crystal, symmetry, theory, calculated band gap [eV]
Ni2Pd11Sb2, C2/m, r2SCAN, 0.00